## Sn2Mo [No. 140], Al substituting for Sn (Al_Sn), substituted fraction x = 1/16
rSCAN results
remark: doubtful: it includes the strain energy of another functional's geometry
substitutional energy: 0.18 eV

## CrTa2 [No. 139], Ti substituting for Cr (Ti_Cr), substituted fraction x = 1/9
r2SCAN+rVV10 results
substitutional energy: 0.34 eV